| formula | case | theory | remark | mean ICOHP of the intact back bonds to Si before the modification (surface Si bonded to 1 I of the added atoms) [eV] | mean ICOHP of the intact back bonds to Si after the modification (surface Si bonded to 1 I of the added atoms) [eV] |
|---|---|---|---|---|---|
| Si(110), with one H on each top Si atom, after replacing 0.8 H per nm² by I | 1.25 nm² cell | r²SCAN+rVV10 | from a provisional projection | -5.56 | -5.56 |